Simulation summary

low-density amorphous InGaZnO₄ (5.24 g/cm³), O atom (neighbours Zn at 1.85 Å (which has 3 O), Ga at 1.90 Å (5 O), Ga at 1.95 Å (4 O); 3.53 Å from the defect) at an O vacancy (charge 0; the missing O was bonded to 1 In, 1 Ga and 1 Zn; nearest metals Ga at 1.5 Å, In at 1.9 Å, Zn at 3.0 Å, Zn at 3.4 Å and Zn at 3.7 Å) | r2SCAN ΔSCF (remark: not checked against measurements; a learned potential made the glass) | O 1s core-level shift (CLS) from the mean O binding energy in the pristine film: 0.56 eV